First-principles data

crystal & system & functional & remark & solute segregation energy, referenced to a substitutional site in bulk NiSi2 (negative values favour segregation) [eV] \\
\hline
Si substituting for Ni at the coincidence interface of Si-terminated NiSi2(111) with Ta-terminated WC-type TaN(0001) & substituting on the most open Ni site, one antisite atom per 0.88 nm², matched at 7:12 surface cells, rotated by 10.9°, TaN strained by -1% and -1% & r²SCAN & not checked against measurements; an idealized interface, with no sites tried inside the TaN & -1.01 \\
Ni substituting for Si at the Σ11 (113)[1-10] symmetric tilt grain boundary in fluorite NiSi2 & substituting on the most compressed Si site, one antisite atom per 0.72 nm² & r²SCAN & not checked against measurements & 0.52 \\
Sb substituting for Si at the metastable form of the coincidence interface of Si-terminated NiSi2(111) with O-terminated α-quartz SiO2(0001) & substituting on the most compressed Si site, one solute atom per 0.88 nm², matched at 7:4 surface cells, rotated by 19.1°, SiO2 strained by 2.4% and 2.4% & r²SCAN & not checked against measurements; an idealized interface, with no sites tried inside the SiO2; the partner has distorted; the clean interface may be only metastable; the solute relaxes over 1 Å off that site & 0.15 \\
S substituting for Si at the coincidence interface of Si-terminated NiSi2(111) with Si-terminated 3C-SiC(111) & substituting on the most compressed Si site, one solute atom per 1.13 nm², matched at 9:13 surface cells, rotated by 13.9°, SiC strained by 2.9% and 2.9% & r²SCAN & not checked against measurements; an idealized interface, with no sites tried inside the SiC; the solute relaxes over 1 Å off that site & 0.78 \\
C substituting for Si at the coincidence interface of Si-terminated NiSi2(111) with Ti-terminated TiN(111) & substituting on the most open Si site, one solute atom per 0.88 nm², matched at 7:12 surface cells, rotated by 10.9°, TiN strained by -2.8% and -2.8% & r²SCAN & not checked against measurements; an idealized interface, with no sites tried inside the TiN & -0.83 \\